DFT results

1. Co3Ge2Si (#1), (001) surface: r2SCAN (remark: on the second side of (001), next to Co) r2SCAN E_act for H2O_ads dissociation 1.31 eV, ΔE‡_diss from H2O(g) (r²SCAN) 0.67 eV, r²SCAN transition state energy for dissociative chemisorption of H2O 0.668 eV